Calculated properties

Ti3CoS6 (P6322); r2SCAN; calculated Eg (insulating spin channel): 0.28 eV